Calculated properties

| Compound | Symmetry | System | Functional | Computed band gap [eV] | experiment |
|---|---|---|---|---|---|
| MnPt8 | I4/mmm | +4.5% shear strain between [100] and [001] | HSE06 hybrid DFT | 0.00 | - |
| tetragonal Ag₄Au | I4/m | under 10 GPa pressure | DFT-LDA | 0.00 | - |
| hexagonal Cu₂Ir₃La | P6/mmm | - | HSE06 hybrid DFT | 0.00 | - |
| orthorhombic Mo₆NbW | Amm2 | - | SOGGA | 0.00 | - |
| tetragonal CoTa₂ | I4/mcm | biaxially strained by -1% in the (110) plane | DFT (PBEsol) | 0.00 | unstrained CoTa2 (C16, I4/mcm): band gap 0 eV (a metal, no gap) |
| tetragonal B₂CS | I-42d | - | evGW0@r2SCAN | 2.36 | - |
| tetragonal LaSrS₂F | P4/nmm | - | r2SCAN+SOC | 0.66 | - |
| tetragonal Ca₂RbCsSb₂ | P4mm | - | DSH+SOC | 2.56 | - |
| orthorhombic BaSi2 | Pnma | - | TASK | 1.45 | band gap 1.3 eV (orthorhombic BaSi2 type, 300 K, indirect) |
| orthorhombic AlGa₃NAs₃ | Amm2 | - | DFT-LDA | 0.00 | - |
| tetragonal Al₃AgP₂Se₂ | P-4m2 | - | SOGGA11-X | 4.04 | - |
| Cd4SSe2Te | C2/m | - | r2SCAN+SOC | 0.00 | - |
| tetragonal silver aluminate | I-42d | - | HSE06 hybrid DFT | 2.33 | AgAlO2 (orthorhombic β, Pna21): band gap 2.95 eV |
| WTiSi4 | P4/nmm | - | HSE03 | 0.00 | - |
| BaMgPH | P63mc | -1% biaxial strain in the (0001) plane | DD-RSH-CAM | 2.17 | - |
| monoclinic AuRb₃CsI₂Cl | Pm | - | AM05 | 3.41 | - |